DFT results

2H-ZnS, As-for-S substitution (AsS), site fraction 1/18
functional: PBEsol+D3(BJ)
remark: doubtful: it includes the strain energy of another functional's geometry
substitution energy: 2.96 eV

ScAlO₃ [R3c], Mg-for-Al substitution (MgAl), site fraction 1/8
functional: DFT (PBEsol)
substitution energy: 3.47 eV

Hf3Ta3BC5 [P1], N substituting for C (site 1 of 5), 1 in 15
functional: DFT (r2SCAN)
remark: doubtful: it includes the strain energy of another functional's geometry
substitution energy: -1.25 eV

C15 HfNi₂ [Fd3̄m], Au-for-Ni substitution (AuNi), site fraction 1/16
functional: DFT (LDA)
remark: doubtful: it includes the strain energy of another functional's geometry
substitution energy: 0.55 eV

Zr2CS MAX phase [P63/mmc], Ti substituting for Zr, 1 in 16
functional: DFT (r2SCAN)
substitution energy: 0.57 eV

GaAl₅As₆ [Pmm2], P-for-As substitution (PAs) (site 1 of 4), site fraction 1/12
functional: PET-OMAD-S (machine-learned potential)
substitution energy: -0.23 eV

MoPI [P63mc], S substituting for I, 1 in 8
functional: r2SCAN+rVV10
substitution energy: -1.79 eV

CdZn2S3 [I-4m2], Au substituting for Cd, 1 in 5
functional: RPBE
remark: doubtful: it includes the strain energy of another functional's geometry
substitution energy: 2.28 eV

ordered Ga₀.₇₅Al₀.₂₅As [Pmm2], Ge-for-Ga substitution (GeGa) (site 2 of 2), site fraction 1/12
functional: DFT (PBE)
remark: doubtful: it includes the strain energy of another functional's geometry
substitution energy: 1.36 eV

α-Si₃N₄, O-for-N substitution (ON) (site 3 of 4), site fraction 1/16
functional: DFT (PBEsol)
remark: doubtful: it includes the strain energy of another functional's geometry
substitution energy: 1.05 eV

GaAl3O6 [R3], Hg substituting for Ga, 1 in 4
functional: DFT (PBEsol)
substitution energy: 6.52 eV

LaCuSi [P6₃/mmc], Sn-for-Si substitution (SnSi), site fraction 1/8
functional: PET-MAD-S 1.6 (machine-learned potential)
substitution energy: 0.24 eV

ordered CdSe₀.₅Te₀.₅ [P3m1], As-for-Te substitution (AsTe), site fraction 1/9
functional: DFT (LDA)
substitution energy: 1.25 eV

geikielite (MgTiO3) [R-3], Sb substituting for Ti, 1 in 8
functional: DFT (PBE)
remark: doubtful
substitution energy: 6.70 eV

cubic perovskite CaSnO₃, Sr-for-Ca substitution (SrCa), site fraction 1/8
functional: rev-vdW-DF2
remark: doubtful: it includes the strain energy of another functional's geometry
substitution energy: -0.60 eV

TaNbC2 [P-6m2], S substituting for C (next to 3 Nb and 2 Ta), 1 in 16
functional: SevenNet-l3i5 (machine-learned potential)
substitution energy: -0.14 eV

ordered In₀.₂Al₀.₈Sb [Cm], Sn-for-Al substitution (SnAl) (site 3 of 4), site fraction 1/12
functional: DFT (r2SCAN)
remark: doubtful: it includes the strain energy of another functional's geometry
substitution energy: 1.23 eV

In2PAs [R3m], Cd substituting for In (next to 3 As and 1 P), under +3% of biaxial strain in the (0001) plane ({111} on the underlying cubic axes), 1 in 14
functional: PBE+D3
remark: doubtful: it includes the strain energy of another functional's geometry
substitution energy: 0.86 eV

ordered In₀.₅Ga₀.₅S₀.₅Se₀.₅ [R3m], I-for-S substitution (IS) (next to 3 In), site fraction 1/8
functional: rev-vdW-DF2
remark: doubtful
substitution energy: 1.26 eV

ordered Al₀.₅In₀.₅ [R3̄m], Si-for-In substitution (SiIn), site fraction 1/16
functional: DFT (PBE)
substitution energy: 0.50 eV

zinc-blende InAs [F-43m], Se substituting for As, 1 in 16
functional: PET-OMat-S+D3(BJ) (machine-learned potential)
substitution energy: -0.58 eV

defect chalcopyrite ZnGa2S4 [I-4], N substituting for S, 1 in 20
functional: MACE-MPA-0 (machine-learned potential)
substitution energy: 2.39 eV

ScIn₂AlO₆ [R3], Pb-for-Sc substitution (PbSc), site fraction 1/4
functional: DFT (PBEsol)
substitution energy: 7.48 eV

Y₂PCl₃ [P4/mmm], Ge-for-P substitution (GeP), site fraction 1/4
functional: DFT (LDA)
remark: doubtful: it includes the strain energy of another functional's geometry
substitution energy: 1.38 eV

CuAlSe₂ [Amm2], In-for-Al substitution (InAl), site fraction 1/9
functional: rev-vdW-DF2
substitution energy: 0.57 eV

HgReO₃ [Pm3̄m], Ga-for-Re substitution (GaRe), site fraction 1/8
functional: DFT (r2SCAN)
remark: doubtful
substitution energy: -1.07 eV

MoReS₂Te₂ [Imm2], Nb-for-Mo substitution (NbMo), site fraction 1/4
functional: PET-OMat-S (machine-learned potential)
substitution energy: -0.21 eV

TaWMo₂Se₈ [Pmm2], Sb-for-Se substitution (SbSe) (next to 1 Mo and 2 W), site fraction 1/16
functional: rev-vdW-DF2
substitution energy: 2.09 eV

TaMoN [P4/nmm], C-for-N substitution (CN), site fraction 1/8
functional: DFT (PBEsol)
remark: doubtful: it includes the strain energy of another functional's geometry
substitution energy: 1.57 eV

ScAl₃C₃ [P6₃/mmc], Sn-for-Al substitution (SnAl) (4-fold site), site fraction 1/24
functional: DFT (r2SCAN)
remark: doubtful
substitution energy: 2.66 eV

ordered In₀.₅Al₀.₅BP₂ [Amm2], Sn-for-Al substitution (SnAl) (site 1 of 2), site fraction 1/4
functional: r2SCAN+rVV10
substitution energy: 2.40 eV

ordered AlP₀.₈As₀.₂ [R3m], S-for-P substitution (SP) (site 1 of 4), site fraction 1/12
functional: DFT (r2SCAN)
remark: doubtful: it includes the strain energy of another functional's geometry
substitution energy: 0.59 eV